First-principles data

1. InGaZnO4 in the amorphous phase, Ga atom (bonded to 5 O at 1.90 to 2.00 Å), defect-free quenched configuration #2: LAK on r²SCAN geometries (remark: such values missed their lab check; a learned potential made the glass; the sign means little, as η is near 1) C_Q(⁷¹Ga) 10.2 MHz